- cubic ZnF3 (space group Pm-3m, No. 221): r2SCAN color coordinate L* 92, a* -9, yellowness (b*) 0.00, C* value in CIELAB color space 9
- monoclinic Y6CO2N3 (space group C2/m, No. 12): r2SCAN hyperbolic bandwidth 0.00 eV, absorptive part ε_2 of the interband dielectric function averaged from 800 to 2500 nm 1.3